{"formula": "HfO2 with the monoclinic P21/c structure and dual cation substitution by Sc (6.25%) and V (6.25%)", "case": "relaxed lattice parameters and positions (zero stress), one Hf28Sc2V2O64 SQS, no configurational averaging", "xc": "HSE06", "remark": "not checked against measurements", "theoretical VBM–CBM gap (counting any defect levels) [eV]": 3.44}
{"formula": "amorphous Ga-Zn oxide (Ga:Zn = 1:5)", "case": "O atom (bonded to 2 Ga and 2 Zn; 3.45 Å from the defect) at interstitial H (charge -1; as H on metal; nearest metals Zn at 1.7 Å, Zn at 1.8 Å, Zn at 2.9 Å, Zn at 3.0 Å and Ga at 3.1 Å)", "xc": "LAK on r²SCAN geometries", "remark": "such values missed their lab check; a learned potential made the glass; usually not the lowest form at this charge", "oxygen-17 quadrupolar coupling C_Q [MHz]": 3.80}
{"formula": "OH-terminated α-cristobalite SiO2(101) with 4.9 single Si-OH groups per nm²", "case": "band of the C-H stretch of CH3 bonded to N (one mode per cell) at the reacting site after the step Hf-O-H* + Hf(NMe2)4 → Hf-O-Hf(NMe2)3* + HNMe2 (earlier: HfCl4 binds at O-H and loses Cl as HCl, then H2O replaces the grafted group's Cl with OH, releasing HCl (three times)), cell area 1.6 nm²", "xc": "r²SCAN+rVV10", "remark": "the product may have lower forms", "avg. bond length (stretching bonds) [angstrom]": 1.098, "longitudinal Cartesian force constant between the bonded atoms [eV/Å²]": 28.1}
{"formula": "O2 dissociation (O2* → 2 O*) on Ir(111) with 1.9 preadsorbed Cp ligands per nm²", "case": "surface cell area 1.61 nm²", "xc": "harmonic transition-state theory on r²SCAN+rVV10//rev-vdW-DF2", "remark": "the same calculation in rev-vdW-DF2 missed its lab check on clean surfaces' barriers; an adsorbed state may be short-lived; the layer has a lower arrangement that the search missed", "base-10 logarithm of the forward reaction rate constant in s⁻¹ at 200 °C": 11.6, "base-10 logarithm of the forward reaction rate constant in s⁻¹ at 300 °C": 11.9, "base-10 logarithm of the forward reaction rate constant in s⁻¹ at 400 °C": 12.1}
{"formula": "the reaction Ni(CH2CHCH2)(Cp)* → Ni(CH2CHCH)(Cp)* + H* on Ni-terminated δ-Ni2Si(100) (axes b < a < c) precovered with 3.8 Cl per nm²", "case": "1.05 nm² cell", "xc": "rev-vdW-DF2", "remark": "this method missed its lab check on clean surfaces' barriers; the layer rearranges into a higher form than its reference, and a lower one may exist; the barrier may be too high, as the path starts above the reactants' lowest state", "intrinsic activation energy of the surface step, from the adsorbed reactant [eV]": 0.52}
{"formula": "CH3 adsorbed on (112)-oriented, Si-terminated tetragonal MoSi2 after prior adsorption of 8.1 Cl atoms/nm²", "case": "surface cell area 1.24 nm²", "xc": "optB88-vdW//rev-vdW-DF2", "remark": "the same calculation in rev-vdW-DF2 missed its lab check on clean surfaces; the surface itself rearranges; the layer rearranges into a higher form than its reference, and a lower one may exist; the layer has a lower arrangement that the search missed; may include a further rebuilding of the surface", "adsorption energy, with more negative values meaning stronger binding [eV]": -1.96, "shift in adsorption energy vs. the clean surface (positive if weaker) [eV]": 0.86}
{"formula": "reaction TaF5* → TaF4* + F* on Al-terminated Al3Ta(110) precovered with 3.6 CH3CH(CH2)CH3 per nm²", "case": "surface cell area 1.4 nm²", "xc": "RPBE//rev-vdW-DF2", "remark": "the layer rearranges into a higher form than its reference, and a lower one may exist; an adsorbed state may be short-lived; the reactant is unbound in this method, so this means little", "intrinsic activation energy of the surface step, from the adsorbed reactant [eV]": 0.11}
{"formula": "MeOH adsorbed on bare tetragonal SrTiO3(001), TiO2-ended", "case": "undissociated, 0.83 molecules/nm²", "xc": "RPBE-D3//r²SCAN+rVV10", "remark": "the real surface's reconstruction is left out", "Ead (negative values indicate attraction to the surface) [eV]": -0.90}
{"formula": "C", "sg": "Fd-3m", "case": "vacancy of C next to a vacancy of C, net spin 2 μB at charge 0 and 1 μB at charge -1", "xc": "DD-r²SCAN", "remark": "the spin is unsure; may be a broken-symmetry spin state", "ε(0/−1) − Ev [eV]": 2.46, "Ec − ε(0/−1) [eV]": 3.12}
{"formula": "Si(110) slab with every first-layer Si singly terminated by H", "case": "surface Si atom (bonded to H and 2 Si, and to O of the adsorbate; 0.2 Å above the adsorbate-free surface's top heavy atom; one of 2 alike) beside reacted N2O (split into N2 (with no bond to the surface) and O (on Si)), areal coverage of 0.80 per square nanometer", "xc": "HSE06 ΔSCF on r²SCAN+rVV10 geometries", "remark": "other products may be lower", "BE(Si 2p3/2) relative to E_vac of the surface prior to adsorption (single-line experimental calibration) [eV]": 104.95, "Si 2p3/2 chemical shift referenced to the substrate's own Si 2p3/2 line [eV]": 0.99}
{"formula": "m-zirconium oxide", "case": "Ba incorporated on the Zr sublattice", "xc": "r2SCAN", "Ba displacement from the ideal lattice site, charge state +2 [angstrom]": 0.71}
{"formula": "the aqueous cleavage of the Si-N bond of Si(NH2)3-NH2 (a cluster model of silicon nitride) by acid hydrolysis with H3O⁺", "case": "6 further explicit waters, etchant at 1 mol/L, associative path", "xc": "r²SCAN-D4/SMD//B3LYP-D4", "remark": "this method missed its lab check; the change with temperature is unreliable; ωB97M-V's Si-N barriers are far below those from measured etch rates", "common logarithm of the transition-state theory (TST) rate per bond per second in 1 molar etchant at 80 °C": 7.0, "common logarithm of the transition-state theory (TST) rate per bond per second in 1 molar etchant at 160 °C": 8.5}
{"formula": "Si-O bond breaking by acid hydrolysis (H3O⁺, aqueous) in the Si(OSiH3)2(CH3)-OSiH3 cluster model of a low-dielectric-constant organosilicate", "case": "3 additional explicit water molecules, 1 M etchant, associative pathway, not the lowest path found", "xc": "PBE0-D3(BJ)/SMD//B3LYP-D4", "remark": "this method missed its lab check; probably too high, as the hydronium must stay beside the bond", "Δ‡G at 25 °C (greatest increase from the reactants or any preceding local minimum) [kJ/mol]": 100.3}
{"formula": "clean ruthenium (10-10) surface", "case": "ordered monolayer of the carboxylic acid C5H10O2 (R-COOH → RCOO* + ½ H2, R = butyl), Γ = 3.49 molecules nm⁻², 2/cell", "xc": "rev-vdW-DF2", "remark": "this kind of calculation missed its lab check; such changes were mostly too negative", "coating-induced work function change [eV]": -1.28}
{"formula": "shorted FeCAP made of (111)-oriented Pca21 ZrO2 and Ru(0001) electrodes", "case": "6 cation planes thick, hcp Ru strained to fit the film, abrupt single-domain model, polarization counted from cubic fluorite, with 1/2 N added for each outermost cation at its top interface, polarized away from the top interface, at the interface that the polarization points away from", "xc": "r²SCAN+rVV10", "remark": "not checked against measurements", "areal density of contacts between nitrogen in the film and ruthenium in the electrode [per nm²]": 13.1, "shortest contact distance between film N and electrode Ru atoms [angstrom]": 1.89, "average contact length d_avg from nitrogen in the film to ruthenium in the electrode [angstrom]": 1.95, "areal density of contacts between oxygen in the film and ruthenium in the electrode [per nm²]": 8.8, "shortest contact distance between film O and electrode Ru atoms [angstrom]": 2.18, "average contact length d_avg from oxygen in the film to ruthenium in the electrode [angstrom]": 2.24}
{"formula": "reaction Hf(cyclo[C(CH2)CHCHCHCH])* → Hf* + cyclo[C(CH2)CHCHCHCH]* on Hf/N-terminated HfN(100)", "xc": "harmonic transition-state theory on rev-vdW-DF2", "remark": "this method missed its lab check on barriers; DFT didn't follow the whole path", "base-10 logarithm of the forward reaction rate constant in s⁻¹ at 200 °C": -5.2, "base-10 logarithm of the forward reaction rate constant in s⁻¹ at 300 °C": -2.0, "base-10 logarithm of the forward reaction rate constant in s⁻¹ at 400 °C": 0.2, "log10 of the site-normalized backward rate constant in s⁻¹ at unit coverages, 300 °C": 7.6}